GGA-PBEsol predicts that the neutral point defect V_Y (site 1 of 2) in monoclinic Sc2Y3AlN6 (space group P2/m) (24 atoms per supercell) (remark: doubtful: the moment doesn't fit the electron count, so bands are partly filled on this k-mesh) has a net magnetic moment of the simulation cell (spin only) of 2.114 μB and a maximum atom-resolved spin moment of 0.321 μB.

GGA-PBE gives the neutral point defect v_Ti (site 1 of 3) in monoclinic Ti3VO8 (space group Pm) (24 atoms per supercell) a net magnetic moment of the simulation cell (spin only) of 1.999 μB.

DFT-LDA gives the point defect In_Si in orthorhombic MgZnSiO4 (space group Imma) (1 out of 8) (remark: doubtful) a net magnetic moment of the simulation cell (spin only) of 0.006 μB and a maximum atom-resolved spin moment of 0.000 μB.

GGA-PBEsol predicts that the point defect Mn_Bi in a sheet of BiSbSe3 (25% Mn substitution) has a net magnetic moment of the simulation cell (spin only) of 4 μB and a maximum atom-resolved spin moment of 3.581 μB.

r²SCAN gives the point defect Cd_Na in thenardite (Na2SO4) (space group Fddd) (1 out of 8) a net magnetic moment of the simulation cell (spin only) of 0.999 μB and a maximum atom-resolved spin moment of 0.387 μB.

revPBE+D3(BJ) predicts that the neutral point defect V_As in tetragonal BAlAs2 (space group P-4m2) (32 atoms per supercell) has a net magnetic moment of the simulation cell (spin only) of 0.999 μB and a maximum atom-resolved spin moment of 0.153 μB.

r²SCAN+D4 predicts that the neutral point defect V_Bi in rhombohedral Bi2Te3 (space group R-3m) (35 atoms per supercell) (remark: doubtful: the moment doesn't fit the electron count, so bands are partly filled on this k-mesh) has a net magnetic moment of the simulation cell (spin only) of 1.637 μB and a maximum atom-resolved spin moment of 0.198 μB.

DFT-LDA predicts that the point defect Br_S (site 3 of 3) in trigonal Hf2ZrS3Se3 (space group P3m1) (1 out of 12) (remark: doubtful) has a net magnetic moment of the simulation cell (spin only) of 0.196 μB and a maximum atom-resolved spin moment of 0.035 μB.

r²SCAN gives the point defect Sb_Sn (site 1 of 2) in monoclinic Sn2HfGeN4 (space group Cm) (12.5% Sb substitution) (remark: doubtful: the moment doesn't fit the electron count, so bands are partly filled on this k-mesh) a net magnetic moment of the simulation cell (spin only) of 0.704 μB and a maximum atom-resolved spin moment of 0.057 μB.

DFT-LDA predicts that the neutral point defect V_N (site 6 of 8) in monoclinic ordered Ge2.5Si0.5N4 (space group Pm) (28 atoms per supercell) (remark: doubtful) has a net magnetic moment of the simulation cell (spin only) of 0.002 μB and a maximum atom-resolved spin moment of 0.000 μB.

DFT-LDA predicts that the neutral point defect V_N in w-AlN (36 atoms per supercell) (remark: doubtful: the moment doesn't fit the electron count, so bands are partly filled on this k-mesh) has a net magnetic moment of the simulation cell (spin only) of 0.554 μB and a maximum atom-resolved spin moment of 0.019 μB.

PBEsol+D3(BJ) gives the neutral point defect V_N (site 1 of 2) in beta-Si3N4 (space group P6_3/m) (42 atoms per supercell) a net magnetic moment of the simulation cell (spin only) of 1 μB and a maximum atom-resolved spin moment of 0.208 μB.